First-principles data

PET-OMat-S (machine-learned potential) run on RhV2Si2 in #127 finished: wavenumber of the lowest-lying optical phonon at the Brillouin zone centre (negative if imaginary) = 117.4 1/cm
GGA-PBEsol run on Zr4AuAg in P4/mmm finished: compression modulus = 122 GPa
PET-MAD-S 1.6 (machine-learned potential) run on GeSi5 in Imm2, -0.75% uniaxial strain along [010] finished: orientation-averaged phonon thermal conductivity at room temperature = 65.17 W m-1 K-1, mean κ_lat of the monoisotopic crystal at room temperature = 71.73 W m-1 K-1
vdW-DF-C09 run on SnAl3Ba2 in #25, at the lattice parameters of Ba2Ga3Sn finished: DOS within ~0.2 eV of EF = 0.580 states/eV per atom